Calculations on beryllium at the zinc position in ZnInGaO4 (R3m, No. 160) with r2SCAN yield a minimum Be–O interatomic distance in charge state +3 of 1.61 angstrom, a displacement of Be from the lattice site in charge state +3 of 0.68 angstrom, a minimum Be–O interatomic distance in charge state 0 of 1.72 angstrom and a displacement of Be from the lattice site in charge state 0 of 0.05 angstrom.

With HSE06-D3(BJ)//r2SCAN+rVV10 with a ωB97M-V cluster correction, we obtain for the reaction SiH3CH3(g) → SiH3* + CH3* (dissociative adsorption) at two bonded surface atoms (bare Si and bare Si) on otherwise hydrogen-terminated Si(110) surface (1.25 nm² simulation cell) (remark: r2SCAN+rVV10 missed its lab check on barriers) a transition-state energy relative to the adsorbed state of 1.40 eV, a transition-state energy relative to the separated reactants of 0.83 eV, a reverse barrier of 3.20 eV and an effective energy barrier (largest climb from any state to any later state on the path) of 1.40 eV.

Calculations on a C atom (bonded to 2 H, N and C; one of 2 alike) of intact adsorbed trimethyl(pyrrolidino)silane on hydroxylated monoclinic HfO2(-111), with 2.3 terminal OH and 2.3 bridging OH per nm² (coverage 0.76 per nm²) with r2SCAN ΔSCF on r2SCAN+rVV10 geometries (remark: not checked against measurements) yield a core-level C 1s binding-energy shift (relative to C bonded to 2 H, N and C in gaseous SiMe3(NC4H8)) of -0.35 eV, an initial-state part of the C 1s shift (relative to C bonded to 2 H, N and C in gaseous SiMe3(NC4H8)) of 0.88 eV and a final-state (screening) part of the C 1s shift (relative to C bonded to 2 H, N and C in gaseous SiMe3(NC4H8)) of -1.23 eV.

Calculations on the etch step *RuF5 + *F → RuF6(g) (the Ru is an adatom, and takes F from the terrace) on Ru(0001) with 4.0×10¹⁴ F/cm² on its terrace (in-plane supercell area: 1.01 nm2) with RPBE//r2SCAN+rVV10 (remark: not checked against measurements; the open-shell product is less sure) yield a net reaction energy after product desorption of 3.71 eV and a desorption energy of the gaseous product relative to its most stable adsorbed state found of 3.11 eV.

Calculations on the reaction O-H* + HfCl4 → O-HfCl3* + HCl at a full inhibitor layer of butylphosphonic acid (bound by BuPO3H2 + OH* → PC4H10O3* + H2O; 3.4 per nm²), less one molecule per cell, on a-SiO2 with a surface OH coverage of 4.1 per nm² (1.45 nm² surface unit cell, gas-phase pressure of 10 Pa) with transition-state theory on HSE06-D3(BJ)//r2SCAN+rVV10 (remark: not checked against measurements; one patch of a glass that a learned potential made; the slab has a lower form; with estimated vibrations) yield a log10(r_net / s⁻¹) per site at 150 °C, competing reactions neglected of -1.4, a log10(r_net / s⁻¹) per site at 250 °C, competing reactions neglected of 1.4 and a log10(r_net / s⁻¹) per site at 350 °C, competing reactions neglected of 3.2.

With optB88-vdW//rev-vdW-DF2, we obtain for the reaction NiCp(NO)* → Ni(NO)* + (Cp)* on Ni/Si-terminated NiSi(111) (remark: the same calculation in rev-vdW-DF2 missed its lab check; DFT didn't follow the whole path) a barrier height from the adsorbed reactant to the transition state of 1.18 eV and an Ea,app (from the gas-phase reactant) of -1.68 eV.

With HSE06 ΔSCF on r2SCAN geometries, we obtain for rhodium in an interstitial position in β-Si3N4 (charge -1, atom: Si with 4 N at 1.76 to 1.81 Å and 1 Rh at 2.46 Å, 2.5 Å from the defect) (remark: such values missed their lab check; the frozen core may make Si's shifts 10 to 20% too large) a Si 2p core-electron binding energy shift (ΔCEBE) relative to the pristine lattice of -0.94 eV.